Computed values

With HSE06 hybrid DFT, we obtain for LiMn<sub>11</sub>Ge<sub>11</sub>O<sub>36</sub>C (space group P1, triclinic) an atomic volume of 12 Å³ per atom.
With r2SCAN meta-GGA, we obtain for Al<sub>8</sub>OsRe<sub>7</sub>Si<sub>8</sub> (space group I4mm, tetragonal) an atomic volume of 13 Å³ per atom.